DFT results

DFT (r2SCAN) gives a V_O–H complex near the m-HfO2(001)/a-SiO2 interface (5.9 Å into the monoclinic HfO2 from interface 1) (remark: one site in one model; shallow levels aren't counted; the passivant doesn't stay bonded at the defect; includes a wider rearrangement of the stack; its depth differs with its charge) a most stable charge state for EF at the valence band maximum of monoclinic HfO2 of 3 e and a most stable charge state with the Fermi level at the conduction-band minimum of monoclinic HfO2 of -1 e.